Simulation summary

N replacing O paired with C replacing O (N_O–C_O) in polar orthorhombic HfO2 [Pca21] (charge 0, spin 1/2, on the O site with 4 Hf at a mean 2.18 Å and the O site with 4 Hf at a mean 2.18 Å, about C1 symmetry, nucleus: Hf with 6 O at 2.03 to 2.38 Å and 1 C at 2.57 Å, 2.57 Å from the atom with the most spin) was studied in r2SCAN on HSE06 geometries (remark: the electron may be partly the host's own; the isotropic part lacks core polarization), where its isotropic ¹⁷⁷Hf hyperfine coupling a equals 33.2 MHz and its axial ¹⁷⁷Hf hyperfine coupling b (A∥ = a + 2b) equals 6.19 MHz. Within r2SCAN on HSE06 geometries, the O self-interstitial paired with W replacing Hf (O_i–W_Hf) in ordered Hf0.5Zr0.5O2 [Pc] (polar orthorhombic phase, Hf and Zr in alternate (001) planes, charge -2, spin 1, about C1 symmetry, nucleus: Hf with 8 O at 2.07 to 2.35 Å, 3.5 Å from the atom with the most spin) (remark: hardly checked against measurements for such a metal; the isotropic part lacks core polarization) is found to have an isotropic ¹⁷⁷Hf hyperfine coupling a of 9.79 MHz and an axial ¹⁷⁷Hf hyperfine coupling b (A∥ = a + 2b) of 0.46 MHz. Co on Hf's site in HfSiO4 [I41/amd] (charge -2, spin 3/2, about Cs symmetry, nucleus: Hf with 8 O at 2.04 to 2.33 Å, 3.5 Å from the atom with the most spin) was studied in DD-PBE0 on HSE06 geometries (remark: hardly checked against measurements for such a metal; the isotropic part lacks core polarization), where its isotropic ¹⁷⁷Hf hyperfine coupling a equals -0.71 MHz and its axial ¹⁷⁷Hf hyperfine coupling b (A∥ = a + 2b) equals 0.07 MHz.